Calculations on YRhGaSb3 [Cmcm] with the learned potential PET-MAD, at its own relaxed structure and not DFT's yield a V0 (MLIP-relaxed structure) of 23.09 Å³/atom, a MLIP formation energy (MLIP-relaxed structures) of -0.504 eV per atom and a machine-learned force field energy above the hull of competing phases at MLFF-optimised geometries of 272 meV atom⁻¹.
Calculations on Ba2Sr2BeO5 [I-42m] with r2SCAN yield a ΔHf of -2.85 eV per atom.
Calculations on Ti₂RhCu₂Ge₂Si₂ [P4/mmm, no. 123] with r2SCAN yield a volumetric mass density of 6.79 g/cm³, a decomposition energy (negative if stable) of 310 meV atom⁻¹, an E_coh per atom of 4.64 eV per atom and a N(EF) of 0.48 per eV per atom.
With r2SCAN, we obtain for Pt₉Si [Cmcm, no. 63] a volumetric mass density of 19.15 g/cm³, a decomposition energy (negative if stable) of 10 meV atom⁻¹, an E_coh per atom of 5.81 eV per atom and a N(EF) of 1.24 per eV per atom.